Simulation summary

Calculations on tetragonal Al1 Mo2 (I4/mmm) with r²SCAN yield a calculated band-gap energy of 0.00 eV. With DD-r2SCANH, we obtain for CH4 (I-43m) (at 0.5 GPa) a calculated band-gap energy of 12.72 eV.